Computed values

1T-ZrTe2 (P-3m1), Hf substituting for Zr, 1 in 9 / HSE12 / electronic density of states near the Fermi level (within about 0.4 eV) 0.123 states/eV per atom
Cu7In (Fm-3m), neutral Cu vacancy (next to 12 Cu), 32-atom cell / HSE03 / electronic density of states near the Fermi level (within about 0.4 eV) 0.217 states/eV per atom
zeta-Cu10Sn3 (P63/m, #176), Bi(Sn) center, on 1 of 6 sublattice sites / DFT-r2SCAN / electronic density of states near the Fermi level (within about 0.4 eV) 0.237 states/eV per atom
Pd3Ag2S (P4132, #213) / DFT-PBEsol / electronic density of states near the Fermi level (within about 0.4 eV) 0.341 states/eV per atom
HfNi2Si2 (I4/mmm, #139), Pd(Si) center, 5.56% Pd substitution / DFT-PBEsol / electronic density of states near the Fermi level (within about 0.4 eV) 0.586 states/eV per atom
CaY2SnN (P4/mmm, #123) / TM / electronic density of states near the Fermi level (within about 0.4 eV) 0.415 states/eV per atom
Cr8N (P42/mnm) / DFT (LDA) / electronic density of states near the Fermi level (within about 0.4 eV) 1.024 states/eV per atom
In9SnBi2 (P4/mmm, #123), Sn(Bi)^0 center, 24 atoms per supercell / DFT-HSE06 (remark: doubtful: the cells may differ in a second way, such as a distortion that only some of them made, so their differences needn't come from the stated change) / electronic density of states near the Fermi level (within about 0.4 eV) 0.427 states/eV per atom
MAX-phase Nb2GaC, Fe(Ga) center, 25% Fe substitution / rev-vdW-DF2 / electronic density of states near the Fermi level (within about 0.4 eV) 0.459 states/eV per atom / DOS spin polarization near EF -2.85 % / total magnetization of the cell 0.988 μ_B / largest on-site spin moment 1.234 μ_B
MnPt2Cu5 (Pbam), neutral Mn vacancy, 32-atom cell / DFT-HSE06 / electronic density of states near the Fermi level (within about 0.4 eV) 0.204 states/eV per atom / DOS spin polarization near EF -0.80 % / total magnetization of the cell 4.889 μ_B / largest on-site spin moment 4.350 μ_B
YRu2GeC (Cmcm, #63), La(Y) center, 25% La substitution / BLYP / electronic density of states near the Fermi level (within about 0.4 eV) 0.621 states/eV per atom
B2 NiMn (Pm-3m, #221), W(Mn) center, on 1 of 16 sublattice sites / DFT-PBEsol / electronic density of states near the Fermi level (within about 0.4 eV) 0.960 states/eV per atom / DOS spin polarization near EF -29.34 % / total magnetization of the cell 61.14 μ_B / largest on-site spin moment 3.392 μ_B
Ru3CoRh2Al6 (Cmmm, #65) / r2SCAN+rVV10 / electronic density of states near the Fermi level (within about 0.4 eV) 0.432 states/eV per atom
ScHfSb (P4/nmm), neutral Ar interstitial, 24-atom cell / r2SCAN+SOC / electronic density of states near the Fermi level (within about 0.4 eV) 0.661 states/eV per atom
AgGa7 (Fm-3m, #225), C(i)^0 center, 32 atoms per supercell / SOGGA / electronic density of states near the Fermi level (within about 0.4 eV) 0.389 states/eV per atom
Ti5GeSb2 (C2/c, #15), Si(Ge) center, on 1 of 4 sublattice sites / DFT (LDA) / electronic density of states near the Fermi level (within about 0.4 eV) 0.911 states/eV per atom
TiNi3Si4 (Pmc21) / DFT-HSE06 / electronic density of states near the Fermi level (within about 0.4 eV) 0.303 states/eV per atom
SrAuP (I-4m2, #119), P(Au)^0 center, 30 atoms per supercell / DFT-r2SCAN / electronic density of states near the Fermi level (within about 0.4 eV) 0.224 states/eV per atom
ordered BaGa0.5Al0.5 (R3m, #160), Cd(Ga) center, on 1 of 7 sublattice sites / HISS / electronic density of states near the Fermi level (within about 0.4 eV) 0.650 states/eV per atom
MnCoPtZn (F-43m), neutral Co vacancy, 32-atom cell / DFT-PBEsol / electronic density of states near the Fermi level (within about 0.4 eV) 0.706 states/eV per atom / DOS spin polarization near EF 24.08 % / total magnetization of the cell 33.19 μ_B / largest on-site spin moment 3.310 μ_B
MgSc2ZrO (P4/mmm, #123), V(Zr)^0 center, 40 atoms per supercell / DFT-HSE06 / electronic density of states near the Fermi level (within about 0.4 eV) 0.520 states/eV per atom
LaRh3Ga2 (P6/mmm), neutral La vacancy, 36-atom cell / DFT-PBEsol / electronic density of states near the Fermi level (within about 0.4 eV) 0.502 states/eV per atom
Mo4MnB2Si (Fmmm, #69) / DFT-PBEsol (remark: not the ground state) / electronic density of states near the Fermi level (within about 0.4 eV) 0.639 states/eV per atom / DOS spin polarization near EF 13.34 % / largest on-site spin moment 1.866 μ_B
ordered LaAs0.5Sb0.5 (R-3m, #166), Bi(Sb) center, on 1 of 7 sublattice sites / DFT-PBEsol / electronic density of states near the Fermi level (within about 0.4 eV) 0.216 states/eV per atom